First-principles data

[vdW-DF-cx] Ba₂AgSbO₆(100) (space group I4/m, tetragonal), t_film = 8.4 Å: ionization potential = 5.3 eV